Simulation summary

With PBEsol, we obtain for Cu₃Ni₂Co₂ (No. 160) a formation energy of 0.0 eV per atom. With HSE06, we obtain for SnCuRhMg (No. 216) (remark: doubtful: it includes the strain energy of another functional's geometry) a formation energy of -0.4 eV per atom.